DFT results

rhombohedral Ba₃O₈Ta₂ (space group R-3m), titanium substituting for tantalum, 1 in every 4 substituted | r2SCAN+D3(BJ) | substitution energy E_sub 2.45 eV
rhombohedral CaNiO₈Pt₃ (space group R-3m), neutral nickel antisite on the platinum site, 26-atom supercell, referenced to the pure elements | BEEF-vdW (remark: doubtful: it includes the strain energy of another functional's geometry) | defect formation enthalpy ΔH_f -0.85 eV
hexagonal InZr₃ (space group P6₃/mmc), neutral zirconium antisite on the indium site (site 1 of 2), supercell of 32 atoms, under zirconium-rich conditions | PBEsol | defect formation enthalpy ΔH_f 0.41 eV
orthorhombic Pb₇Se₄Te₃ (space group Immm) | r²SCAN | theoretical largest spacing between adjacent energy levels near the Fermi level 0.736 eV | theoretical energy separation between the highest filled and lowest empty states 0.736 eV